{"formula": "KSc2I6", "sg": "P-31m, No. 162", "xc": "r2SCAN meta-GGA", "N(E) within ~0.2 eV of E_F [states/eV per atom]": 1.235}
{"formula": "V4Cr", "sg": "R-3m, No. 166", "case": "-1% uniaxial strain along [0001]", "xc": "SCAN", "N(E) within ~0.2 eV of E_F [states/eV per atom]": 1.396}
{"formula": "FeAl5", "sg": "P-62m, No. 189", "xc": "optB88-vdW", "N(E) within ~0.2 eV of E_F [states/eV per atom]": 0.549, "largest local spin magnetic moment μ_spin [Bohr magnetons]": 0.100}
{"formula": "Al2GeO2", "sg": "I4/mmm", "case": "on the lattice of Sc2GeO2", "xc": "AM05", "N(E) within ~0.2 eV of E_F [states/eV per atom]": 0.320}